DFT results

compound, symmetry, method, result
Ag3 Cs4 F8, "I4/mmm, #139", DFT-PBE, largest atomic moment 0.39 μB; magnetisation 0.00 T; lead of parallel spins over the best other order -9 meV per magnetic atom
Ag2 F6 Ni1 Pd1, "R3̄, #148", DFT-r2SCAN, largest atomic moment 1.64 μB; magnetisation 0.00 T